First-principles data

Formula & Case & Theory & Remark & E$_{HOMO}$ − E$_{vac}$ of the slab before reaction [eV] & Position of the slab's lowest empty level prior to reaction, with the vacuum level set to zero [eV] \\
\hline
β-Si3N4(0001) with 6.0 F and 6.0 NH per nm² & etch step (*N)2SiF2 + CF4(g) → (*N)SiF3 + *N(CF3) (CF4 breaking the Si-N back bond; once the site has reacted with 1 HF; the site also has a dative bond to *NH2), 1.50 nm² cell & r²SCAN+rVV10 & one edge is a state of the slab's back & -6.47 & -1.86 \\